First-principles data

ZnGaAl (P3m1) | r2SCAN with the coupling to phonons | Sommerfeld coefficient γ in r2SCAN 4.23 mJ/(mol K²)
Tc8RhGe (technetium rhodium germanide) (#38) | r2SCAN with the coupling to phonons | Sommerfeld coefficient γ in r2SCAN 27.58 mJ/(mol K²)
Cu3GeSe4 (#121) | r2SCAN with the coupling to phonons | Sommerfeld coefficient γ in r2SCAN 13.48 mJ/(mol K²)
BeB2 (beryllium boride) (#186) | r2SCAN with the coupling to phonons | Sommerfeld coefficient γ in r2SCAN 0.77 mJ/(mol K²)